At the r2SCAN on r2SCAN+rVV10 geometries level, intact adsorbed NEt3 on amorphous SiO2 with 4.1 OH per nm² (coverage 0.69 per nm²) (remark: one small patch, and a learned potential made the glass; the surface is metastable, as it has a lower form; at best metastable, as a reacted form is lower) shows a shift of the vacuum level by the adsorbate (relative to the adsorbate-free surface) of -0.46 eV.